DFT results

An Al atom (bonded to 3 N at 1.88 to 1.89 Å; 1.9 Å from the defect's centre; 1.0 Å into the Al0.25Ga0.75N from the interface at the N face (000-1) of GaN) at an N vacancy (charge 0; spin moment 1 μB; 0.9 Å into the GaN from the interface at the N face (000-1) of GaN) in a stack of pseudomorphic Al0.25Ga0.75N on GaN(0001) was studied in PBEsol ΔSCF on HSE06 geometries (remark: atoms' shifts narrowly missed their lab check; one small model of the interface; the alloy is an ordered stand-in; includes a move of the unpaired electrons, which photoemission may not show; the frozen core made Al's shifts 12% off in test molecules), where its Al 2p chemical shift due to final-state effects, relative to the same atom in the defect-free system equals -0.63 eV.
The (100) facet of tetragonal titania (TiO2) in P42/mnm (rutile phase, relaxed 1×1 slab, thickness 18.4 Å, interlayer spacing at the cut 0.50 Å, O termination on both faces, O at a depth of 2.35 Å from the outermost atom) was studied in DFT (r2SCAN), where its z − z_bulk (z along the outward surface normal) equals -0.01 angstrom, its displacement parallel to the surface from the ideal bulk site equals 0.09 angstrom, its net Bader charge equals -1.18 e and its minimum O-Ti distance equals 1.828 angstrom.